compound & case & functional & remark & principal ²⁷Al hyperfine value (smallest in size) [MHz] & principal ²⁷Al hyperfine value (middle in size) [MHz] & principal ²⁷Al hyperfine value (largest in size) [MHz] \\
\hline
wurtzite aluminum nitride & Y–Si defect pair (Y_Al–Si_Al), charge 0, spin 1/2, about C1 symmetry, nucleus: Al with 4 N at 1.88 to 1.90 Å, 3.12 Å from the atom with the most spin & HSE & the isotropic part lacks core polarization & 52.4 & 52.6 & 60.3 \\
sapphire (aluminum oxide) & Ge–C defect pair (Ge_Al–C_O), charge 0, spin 1/2, about C1 symmetry, nucleus: Al with 5 O at 1.85 to 2.03 Å and 1 C at 2.00 Å, 2.0 Å from the atom with the most spin & HSE & the isotropic part lacks core polarization & 22.2 & 22.5 & 36.7 \\